Calculated properties

| Compound | Space group | Case | Method | CBM depth below vacuum [eV] |
|---|---|---|---|---|
| Sc3InN4 | C2/m | (010) surface, 6.4 Å film | DFT-PBE | 3.1 |
| Cd3SSe2(010) slab | Imm2 | 19.1 Å thin film | WC | 4.7 |